Calculated properties

formula & space group & case & theory & remark & lowest principal value of the elastic dipole (positive if it expands the crystal) (charge +3, Fermi level at the valence band top) [eV] & middle principal value of the elastic dipole (positive if it expands the crystal) (charge +3, Fermi level at the valence band top) [eV] & highest principal value of the elastic dipole (positive if it expands the crystal) (charge +3, Fermi level at the valence band top) [eV] \\
\hline
bixbyite In2O3 & Ia-3 & Ge on In's site next to N on O's site, in its lowest form at each charge & r2SCAN & the supercell may bias an open shell's anisotropy; not checked against measurements & -1.6 & 4.0 & 11.8 \\